With r2SCAN+rVV10, we obtain for Fr₂Rb₃H₅ [C2/m] a field gradient Vzz (Fr) of -3.02 ×10²¹ V/m² and a field gradient's asymmetry (Fr) of 0.88. With HSE06, we obtain for C₁₂H₁₂BiCl₃N₂ [P1̄] a calculated least direct gap of 4.31 eV, a calculated band gap with spin-orbit coupling of 3.91 eV and a calculated least direct gap with spin-orbit coupling of 3.96 eV.